Simulation summary

(101) surface of α-cristobalite SiO2 with 4.9 Q³ silanols/nm², band of the C-H stretch of CH2 bonded to C and N (the 2nd highest in wavenumber of 3 such; one mode per cell) at the reacting site after the step O-H* + SiMe3(NC4H8) → O-SiMe2(NC4H8)* + CH4, 1.6 nm² per periodic cell; rev-vdW-DF2 (remark: such values missed their lab check in r2SCAN+rVV10; the product may have lower forms); harmonic wavenumber 2991 cm-1
clean GaSb (110), reaction PH2C(CH3)3(g) → PHC(CH3)3* + H* (dissociative adsorption; PHC(CH3)3 goes to the Ga atom and H to the Sb atom) at two bonded surface atoms (bare Ga and bare Sb), in-plane supercell area 1.58 nm²; HSE06-D3(BJ)//r2SCAN+rVV10 (remark: not checked against measurements); adsorption energy before reaction (negative if bound) -1.42 eV; reaction energy (from the separated reactants to the product) -0.49 eV
hydroxylated monoclinic ZrO2(001) surface (7.5 bridging OH/nm²), surface O atom (bonded to H and 2 Zr, and to Ti of the adsorbate; 0.1 Å above the adsorbate-free surface's top heavy atom) beside the adsorbed product of the step O-H* + Ti(OiPr)4 → O-Ti(OiPr)3* + iPrOH, adsorbate coverage of 0.93 per nm²; r2SCAN ΔSCF on r2SCAN+rVV10 geometries (remark: its lab check passed, but had no case like this; the product may have lower forms); core-level O 1s binding energy (from the vacuum level of the adsorbate-free surface, calibrated to one measured line) 536.99 eV; core-level O 1s binding-energy shift (relative to the substrate's own line) 1.97 eV; initial-state part of the O 1s shift (relative to the substrate's own line) 0.97 eV; final-state (screening) part of the O 1s shift (relative to the substrate's own line) 1.00 eV
GaN(10-10), with one F on each top Ga and one H on each top N, after replacing 2.0 N per nm² by 3 F each, reaction N(surface) + 3/2 F2(g) → 3 F(surface) + 1/2 N2(g), 0.99 nm² cell; RPBE//r2SCAN+rVV10 (remark: not checked against measurements; a rebuilt layer, which a real surface needn't reach); mean reaction energy (from zero up to this coverage) -7.91 eV